Calculated properties

We ran r2SCAN with semicore states on a Ga atom (bonded to 4 O at 1.80 to 1.88 Å) (the highest in coupling of 3 such) in amorphous InGaZnO4 (non-defective cell, melt-quench realization 3) (remark: such values missed their lab check; a learned potential made the glass) and found that its quadrupole coupling C_Q of ⁷¹Ga is 22.6 MHz.